B3LYP run on Cd3SbBr3 [Pm], on the lattice of Cd3SbI3 finished: calculated minimum direct energy gap = 1.534 eV
PBEsol+DMFT run on B2 CoGa [Pm-3m, #221] finished: calculated VBM–CBM gap = 0.00 eV
PBEsol run on TiNbMo2O6 [R3], at 10 GPa finished: density of states N(E) averaged over approximately E_F ± 0.2 eV = 0.684 states/eV per atom, maximum local spin moment = 0.000 μ_B
HSEsol run on Ti4NiAg [P4/mmm], +1% biaxial strain in the (110) plane finished: volume per atom = 15.4 Å3/atom
r²SCAN run on BaCo₂Si [Pmmn, #59] finished: magnetic moment per atom = 0.77 μ_B/atom
r²SCAN+rVV10 run on Ti₂SnPtS₈ [P3m1, #156], -2.4% biaxial strain in the (0001) plane finished: volume per atom = 19.7 Å3/atom
optB88-vdW run on Ca₂HfTiO₆ [P4/mcc, #124] finished: volume per atom = 12.2 Å3/atom
r²SCAN run on Ba₃Mg₆Pt₃Ag₂Au [Fmm2, #42], +1.5% biaxial strain in the (010) plane finished: longest Au bond length in the first coordination shell = 2.929 Å, strain component in the direction normal to (010) = -1.473 %